Task: estimate the r²SCAN result for a (110)-oriented surface of BaLaRh4 in F-43m (top layer half a plane of Rh, then BaLaRh2).
Answer: surface energy 1.30 J/m2